Calculated properties

Rb2CrF5 (P4/mmm, #123), (001)-plane biaxial strain: +4.5%, cell clamped out of plane | r²SCAN+rVV10 | net magnetic moment μ 0.00 μB/atom
SrCo3Ga2 (P6/mmm, #191) | GGA-PBEsol (remark: doubtful) | net magnetic moment μ 0.28 μB/atom
Co7Ag (Fm-3m, #225) | r²SCAN+rVV10 | net magnetic moment μ 1.64 μB/atom
NbMoCo6 (P4/mmm) | r²SCAN | net magnetic moment μ 0.68 μB/atom
TaNiCo4 (F-43m, #216) | LDA | net magnetic moment μ 0.63 μB/atom
Cs2RuClBr5 (I4mm, #107) | optB88-vdW | net magnetic moment μ 0.22 μB/atom
tetragonal Heusler Rh2FeSb | PBEsol+SOC | net magnetic moment μ 0.83 μB/atom; vs observed: Rh2FeSb (phase not stated): saturation moment per atom 0.7 μB (77 K, in 7 kOe)
triiron nitride (Fe3N) (P6_322, #182) | GGA-PBEsol | net magnetic moment μ 1.43 μB/atom; vs observed: saturation moment per atom 1.49 μB (ε, 298 K)
VAuGa (P-62m), on the lattice of VIrGa | LAK | net magnetic moment μ 0.81 μB/atom
CoNi5 (Cmmm, #65) | HSEsol | net magnetic moment μ 0.99 μB/atom
CsNdS2 (P63/mmc), at 2 GPa | r²SCAN | net magnetic moment μ 0.75 μB/atom
MnFe2Al3 (P4/mmm, #123) | r²SCAN | net magnetic moment μ 0.60 μB/atom